crystal, case, functional, remark, result
bare Si(100) in the p(2×2) buckled-dimer reconstruction, "Cl atom (bonded to Hf; one of 2 alike) of intact adsorbed HfCl4, adsorbed at a surface density of 0.85 × 10¹⁴ per cm²", r2SCAN on r2SCAN+rVV10 geometries, "at best metastable, as a reacted form is lower; less sure, as electrons probably drifted into a level that the hole pulls down", "Q_Bader of Cl (final state, incl. core-hole charge) 0.08 e; increase in the adsorbate's Bader electron population with the core hole (an overestimate of the charge transfer) 0.38"
"bare (010) surface of NiSi (space group Pnma, b < a and b < c)", "Cl atom (in Cl2HSi; bonded to Si, and to Ni of the surface) of reacted SiHCl3 (split into Cl2HSi (on Ni and Si) and Cl (on Si)), adsorbed at a surface density of 0.89 × 10¹⁴ per cm²", r2SCAN on r2SCAN+rVV10 geometries, "the thin slab distorts; the surface is metastable, as it has a lower form; other products may be lower", "ground-state Bader charge of Cl -0.71 e; Q_Bader of Cl (final state, incl. core-hole charge) -0.07 e; increase in the adsorbate's Bader electron population with the core hole (an overestimate of the charge transfer) 0.58"
amorphous HfO₂ with 6.7 OH groups/nm², "Cl atom (bonded to Mo; one of 2 alike) of intact adsorbed MoOCl4, adsorbed at a surface density of 0.84 × 10¹⁴ per cm²", r2SCAN on r2SCAN+rVV10 geometries, "one small patch, and a learned potential made the glass; at best metastable, as a reacted form is lower; a bond of the surface opens; less sure, as electrons probably drifted into a level that the hole pulls down", "Q_Bader of Cl (final state, incl. core-hole charge) 0.10 e; increase in the adsorbate's Bader electron population with the core hole (an overestimate of the charge transfer) 0.29"
Ir(111)-(2×2) with 0.25 ML of O in fcc sites, "Cl atom (bonded to Ir of the surface; one of 3 alike) of reacted GeCl4 (split into ClGe (on Ir) and 3 × Cl (on Ir)), adsorbed at a surface density of 0.98 × 10¹⁴ per cm²", r2SCAN on r2SCAN+rVV10 geometries, other products may be lower, "ground-state Bader charge of Cl -0.40 e; Q_Bader of Cl (final state, incl. core-hole charge) 0.06 e; increase in the adsorbate's Bader electron population with the core hole (an overestimate of the charge transfer) 0.67"
α-cristobalite SiO₂(101) surface with 4.9 single silanol groups per nm², "Cl atom (in Cl2Hf; bonded to Hf; one of 2 alike) of the adsorbed product of the step O-H* + O-HfCl3* → (O)2HfCl2* + HCl (earlier: HfCl4 binds at O-H and loses Cl as HCl), adsorbed at a surface density of 0.61 × 10¹⁴ per cm²", r2SCAN on r2SCAN+rVV10 geometries, the product may have lower forms, "ground-state Bader charge of Cl -0.59 e; Q_Bader of Cl (final state, incl. core-hole charge) 0.13 e; increase in the adsorbate's Bader electron population with the core hole (an overestimate of the charge transfer) 0.20; max–min spread in initial-state Cl 2p3/2 chemical shifts among like atoms 0.34 eV"
"hydroxylated α-Al2O3(0001), with 15.3 bridging OH per nm²", "Cl atom (bonded to Mo; one of 3 alike) of intact adsorbed MoOCl4, coverage 0.73 per nm²", r2SCAN on r2SCAN+rVV10 geometries, a bond of the surface opens, ground-state Bader charge of Cl -0.42 e
bare Mo(110) slab, "Cl atom (in Cl3Hf; bonded to Hf) of the adsorbed product of the step HfCl4 → HfCl3* + Cl*, adsorbed at a surface density of 0.89 × 10¹⁴ per cm²", r2SCAN on r2SCAN+rVV10 geometries, "the product may have lower forms; a charge-transfer final state, so the main line may lie higher", "Q_Bader of Cl (final state, incl. core-hole charge) 0.02 e; increase in the adsorbate's Bader electron population with the core hole (an overestimate of the charge transfer) 0.76"
bare RuAl (110) substrate, "Cl atom (bonded to Ta, and to Ru of the surface; one of 4 alike) of intact adsorbed TaCl5, adsorbed at a surface density of 1.00 × 10¹⁴ per cm²", r2SCAN on r2SCAN+rVV10 geometries, "at best metastable, as a reacted form is lower", "ground-state Bader charge of Cl -0.53 e; Q_Bader of Cl (final state, incl. core-hole charge) -0.03 e; increase in the adsorbate's Bader electron population with the core hole (an overestimate of the charge transfer) 0.71"
(0001) face of ruthenium with 25% of its hcp hollows filled by oxygen in a 2×2 superstructure, "Cl atom (in Cl2Ge; bonded to Ge, and to Ru of the surface) of reacted GeCl4 (split into Cl2Ge (on O and Ru) and 2 × Cl (on Ru)), adsorbed at a surface density of 0.99 × 10¹⁴ per cm²", r2SCAN on r2SCAN+rVV10 geometries, other products may be lower, "ground-state Bader charge of Cl -0.51 e; Q_Bader of Cl (final state, incl. core-hole charge) 0.01 e; increase in the adsorbate's Bader electron population with the core hole (an overestimate of the charge transfer) 0.65"